| Compound | Case | Theory | Remark | Result |
|---|---|---|---|---|
| gaseous Sc(SiH3)2 | name: bis(silyl)scandium | ωB97M-V//ωB97X-D3(BJ) | not checked against measurements; a ground state's spin is unsure; spin-contaminated | adiabatic electron affinity 1.45 eV |
| gaseous In(SiCl3)Cl | name: chloro(trichlorosilyl)indium | ωB97M-V//ωB97X-D3(BJ) | not checked against measurements | adiabatic electron affinity 3.25 eV |
| gaseous Si(nPr)F2 | name: difluoro(propyl)silicon | B2GP-PLYP-D3(BJ)//ωB97X-D3(BJ) | - | adiabatic electron affinity 1.56 eV |
| gaseous AuI | name: gold monoiodide | r2SCAN-D4//ωB97X-D3(BJ) | not checked against measurements | adiabatic electron affinity 2.22 eV |
| gaseous Ir(iPr-amd) | name: (N,N'-diisopropylacetamidinato)iridium | ωB97M-V//ωB97X-D3(BJ) | not checked against measurements; a ground state's spin is unsure | adiabatic electron affinity (rearranged anion) 0.76 eV; VDE of the rearranged anion 1.33 eV |
| gaseous Mo(NMe2)4 | name: tetrakis(dimethylamido)molybdenum | r2SCAN-D4//ωB97X-D3(BJ) | not checked against measurements; the ion is at best metastable | adiabatic electron affinity -0.16 eV; vertical detachment energy (VDE) of the anion 0.33 eV |
| gaseous TiHF | name: fluorohydridotitanium | PBE0-D3(BJ)//ωB97X-D3(BJ) | not checked against measurements; a ground state's spin is unsure | adiabatic electron affinity 0.65 eV; vertical detachment energy (VDE) of the anion 0.69 eV |
| gaseous Me-amd | name: the neutral radical of the N,N'-dimethylacetamidinato ligand | r2SCAN-D4//ωB97X-D3(BJ) | this method's mean absolute error is over its lab check's limit | adiabatic electron affinity 1.57 eV |